Simulation summary

r2SCAN+rVV10 gives O substituting for S near the interface of amorphous HfO2 on single-layer MoS2 (2.1 Å into the monolayer MoS2 from interface 1, at a site bonded to 3 Mo, Fermi level at the VBM of monolayer MoS2, against O2 molecules and orthorhombic S8) (remark: one site in one model; not checked against measurements) a formation energy (charge 0) of -1.20 eV.
PBEsol on rescaled r2SCAN geometries gives an isolated [001] wire in vacuum, 0.59 nm in diameter, of ditungsten nitride (I41/amd, tetragonal) (modeled as a periodic W12N6 cell of 18 atoms) (remark: not checked against measurements) an excess energy over the bulk crystal (0 K) of 1.488 eV/atom and an excess energy per nominal surface area (0 K) of 2.95 J/m².
LAK on r2SCAN geometries predicts that an In atom (neighbours O at 2.05, 2.11, 2.13 and 2.22 Å; nearest metal Ga at 3.11 Å; 2.06 Å from the defect) at an O vacancy with one H 2.4 Å away (charge 0; as H on metal; the missing O was bonded to 2 In, 1 Ga and 1 Zn; the metals nearest to the vacant site are In at 2.0 Å, In at 2.1 Å, Ga at 2.2 Å, Zn at 2.5 Å and Zn at 3.6 Å) in In-Ga-Zn oxide (amorphous, 1:3:2 metal atomic ratio) (remark: not checked against measurements; a learned potential made the glass; the isotropic part lacks core polarization; this form is never the stable one in HSE06) has an isotropic ¹¹⁵In hyperfine coupling of 638 MHz, a principal ¹¹⁵In hyperfine value (smallest in size) of 610 MHz, a principal ¹¹⁵In hyperfine value (middle in size) of 612 MHz and a principal ¹¹⁵In hyperfine value (largest in size) of 691 MHz.
r2SCAN meta-GGA gives Pb diffusion along the coincidence interface of Rh(111) with Al-terminated α-Al2O3(0001) (matched at 3:1 surface cells, rotated by 30°, Al2O3 strained by -2.2% and -2.2%) (remark: this method missed its lab check; an idealized interface; the cell's two interfaces act on each other across the thin layer) an activation energy including any defect formation (along [-101]) of 2.32 eV, an activation energy including any defect formation (along [1-21]) of 2.32 eV, an activation energy in the easiest direction minus the bulk's of -0.92 eV and an activation energy in the easiest direction minus the bulk's, plus the segregation energy of -2.15 eV.
rev-vdW-DF2 predicts that the band of the symmetric C-H stretch of CH2 bonded to C and Ru (2 modes per cell) at the reacting site after the step Ru(dmbd)(CO)3 → Ru(dmbd)(CO)2* + CO* (dmbd = 2,3-dimethylbutadiene) on bare aluminum (111) substrate (lateral cell size 1.1 nm²) (remark: the product may have lower forms) has a mean length of the stretching bonds of 1.095 Å.
DFT (PBEsol) predicts that Pca2₁ Hf0.5Zr0.5O2 with 3.12% Zn on cation sites, compensated by vacancies on 1.56% of O sites (ε_xx = ε_yy = +2% referred to the polar phase's (111) plane, this phase's own lowest-energy orientation, one SQS realization, Zr16Hf15ZnO63) (remark: not checked against measurements) has an energy relative to the polar Pca21 film of 0.0 meV per formula unit.
r2SCAN molecular dynamics predicts that the recoil ejection of HfCl from the surface of hydroxylated monoclinic HfO2(001), with 7.6 bridging OH per nm², then modified (OH replaced by Cl: 1.9 per nm²) (one trajectory at 0 K in a 1.06 nm² cell, HfCl recoiling as a unit along the outward normal with 20.37 eV, with 5 Hf-O bonds to the surface and Hf 2.25 Å under the highest atom, departing fragment: kicked atoms with clinging ligands, less any broken away) (remark: may be off, as the trajectory didn't conserve energy well) has a magnetic moment within the departing fragment's atomic spheres (at 301.93 fs) of 0.00 μB.
HSE06 (relaxed in HSE06) + transition-state theory with r2SCAN prefactors predicts that oxygen vacancy point defect in non-crystalline Ga2O3 (N = 180 atoms, sample 4) (remark: a learned potential made the glass; not checked against measurements; corrected for the glass's own relaxation; a lower path may be missing) has a log10 of the defect's diffusivity in cm²/s (at 100 °C, Fermi level at the conduction band minimum, with trapping at charge 0) of -31.0.